crystal  space group  system  method  adsorption energy of CO by HSE06 [eV]
orthorhombic CuInHfS4  Imma  (001) facet, slab: large  the study of adsorption in HSE06 (starting from r2SCAN+rVV10's structures)  -1.05
orthorhombic ordered BeSn0.5Ge0.5P2  P222_1  (010) facet, slab: large  the study of adsorption in HSE06 (starting from r2SCAN+rVV10's structures)  -0.47
K2ZrSnTe4  P2/c  (10-1) surface, slab: large  the study of adsorption in HSE06 (starting from r2SCAN+rVV10's structures)  -0.64
monoclinic ordered MgSnAs0.5P1.5  C2  (100) facet  the study of adsorption in HSE06 (starting from r2SCAN+rVV10's structures)  -0.31
NaCuI2  P3m1  (11-20) surface  the study of adsorption in HSE06 (starting from r2SCAN's structures)  -0.44
orthorhombic Zn2BeTe3  Imm2  (100) facet  the study of adsorption in HSE06 (starting from r2SCAN+rVV10's structures)  -0.20
monoclinic La4Pd2ThTe8  P2  (10-1) facet  the study of adsorption in HSE06 (starting from r2SCAN+rVV10's structures)  -0.94
KNb8O14  C2/m  (201) surface  the study of adsorption in HSE06 (starting from r2SCAN's structures)  -1.29
ReCl3  R-3m  (0001) surface  the study of adsorption in HSE06 (starting from r2SCAN+rVV10's structures)  0.00
monoclinic CuZn4AlS6  C2  (101) facet, slab: large  the study of adsorption in HSE06 (starting from r2SCAN's structures)  -0.64
half-Heusler ZrPtSn  -  (100) facet, slab: large  the study of adsorption in HSE06 (starting from r2SCAN+rVV10's structures)  -1.42
Nb6I13F  Cmc21  (010) surface, slab: large  the study of adsorption in HSE06 (starting from r2SCAN+rVV10's structures)  -0.65
Cs2NbI4F2  I4/mmm  (101) surface  the study of adsorption in HSE06 (starting from r2SCAN+rVV10's structures)  -0.08
monoclinic AgZn3Pd(PO4)3  C2/c  (110) facet, slab: large  the study of adsorption in HSE06 (starting from r2SCAN+rVV10's structures)  -0.81
monoclinic ReBr3  P2_1/m  (10-1) facet, slab: large  the study of adsorption in HSE06 (starting from r2SCAN+rVV10's structures)  -0.27
monoclinic ordered MgHf0.5Ti0.5N2  C2/c  (20-1) facet  the study of adsorption in HSE06 (starting from r2SCAN+rVV10's structures)  -0.73